According to DFT-LDA, a (110)-oriented surface of orthorhombic CoPt₃ (space group #47) (film 4.4 angstroms in thickness) (remark: doubtful: it includes the strain energy of another functional's geometry) has a surface energy of 2.18 J/m2.
According to r2SCAN meta-GGA, a (100)-oriented surface of tetragonal Ir₂Pt (space group #139) (film 9.6 angstroms in thickness) has a surface energy of 2.75 J/m2.